V3Ti2CN4 (P-6m2), on the lattice of Ti2Nb3CN4 by PBEsol+DMFT -> largest lasting moment of a d shell in the paramagnet 0.204 μB, largest instantaneous moment of a d shell 1.714 μB, mass enhancement of the quasiparticles 1.273
Mo-Ti-Al compound MoTi2Al (Fm-3m), on the lattice of MoMn2Al by PBEsol+DMFT -> largest lasting moment of a d shell in the paramagnet 0.093 μB, largest instantaneous moment of a d shell 1.655 μB, mass enhancement of the quasiparticles 1.133